Simulation summary

| Crystal | Space group | Theory | Result |
|---|---|---|---|
| Y3InC | Pm-3m | r²SCAN | imaginary dielectric function ε2 (interband only) at 0.5 eV 23; imaginary dielectric function ε2 (interband only) at 0.75 eV 18; imaginary dielectric function ε2 (interband only) at 1 eV 15; imaginary dielectric function ε2 (interband only) at 1.25 eV 14; imaginary dielectric function ε2 (interband only) at 1.5 eV 15; imaginary dielectric function ε2 (interband only) at 2 eV 16 |
| Nb2Ba5O10 | Cmc21, no. 36 | r²SCAN | m*_DOS (electrons) 1.2 m₀; effective DOS Nc (T = 300 K) 3.2e+19 cm^-3; energy distance from the lowest conduction band to the next 0.05 eV; hole effective mass 26 m₀; hole DOS mass mdh 18 m₀; effective valence band density of states (300 K) 2e+21 cm^-3 |